DFT results

CO (Pnma, No. 62), (110) slab; r2SCAN+rVV10; surface energy: 0.06 J m⁻²
FNZr (F-43m, No. 216); r2SCAN meta-GGA; volume per atom: 11.6 Å3/atom
Al2BaO6Zr (C2/c, No. 15); r2SCAN meta-GGA; formation energy from the elements: -3.42 eV per atom
CoMn3 (P4_2/mnm, No. 136); r2SCAN meta-GGA; formation energy from the elements: -0.15 eV per atom
Cu2O3 (R-3c, No. 167); r2SCAN+U; modulus of rigidity (G): 97 GPa; Young's modulus E: 251 GPa
LiMoO2 (R-3m, No. 166); r2SCAN+U; modulus of rigidity (G): 44 GPa; Young's modulus E: 116 GPa
GaO6Ti3 (I-42d, No. 122); r2SCAN+U; magnetic moment: 0.00 μB/atom
Cr2GeInTi4 (P-4m2, No. 115), double counting: fixed, bands: pbesol, kelvin: 600; PBEsol+DMFT at 600 K with a fixed double counting, paramagnetic; Eg (DMFT, paramagnetic): 0.0 eV; DMFT mass enhancement: 2.54; Sommerfeld constant per formula unit calculated within DMFT: 73.5 mJ/(mol K²); long-lived local magnetic moment (DMFT): 1.74 Bohr magnetons; DMFT instantaneous local magnetic moment: 2.75 Bohr magnetons
BaHfTe2 (Pm, No. 6); r2SCAN meta-GGA; volume per atom: 36.8 Å3/atom
cubic Cl2Sr; r2SCAN meta-GGA; magnetic moment: 0.00 μB/atom
H8HfSc3 (Pm-3m, No. 221); r2SCAN meta-GGA; modulus of rigidity (G): 73 GPa; Young's modulus E: 179 GPa
Fe2GeNb4 (Cmmm, No. 65); DFT (PBEsol); calculated density: 8.89 g/cc; density of states at the Fermi energy: 0.73 per eV per atom
Al5Fe6Ga (Cmmm, No. 65); r2SCAN meta-GGA; maximum magnetic moment on an individual atom: 2.49 Bohr magnetons; Js: 0.00 T; spin polarization ratio at the Fermi energy (absolute value): 0.00 %; lowest energy among non-FM spin configurations, referenced to FM: -121 meV per magnetic atom
Br4Na2Ni (Pbam, No. 55); a study of an altermagnet's splitting in HSE06 (with r2SCAN's k-mesh correction) (remark: from a coarse k-mesh); HSE06-calculated average altermagnetic (AM) splitting of opposite-spin bands: 0.013 eV
Co3Ni4B3 (P63mc), (20-21) surface; r2SCAN meta-GGA; surface energy: 2.62 J m⁻²
CsS4Ta (Cm, No. 8); r2SCAN meta-GGA; formation energy from the elements: -1.09 eV per atom